compound; symmetry; theory; remark; energy of mixing from Ba6HfO8 and Ca6HfO8 in the Fm-3m structure [meV/atom]
Ba4Ca2HfO8; I4/mmm; DFT-HSE06; doubtful: the cell and its end members may not have kept one structure; 113.3
Ba2 Ca4 Hf1 O8; I4/mmm, no. 139; DFT-PBEsol; doubtful: the cell and its end members may not have kept one structure; 137.0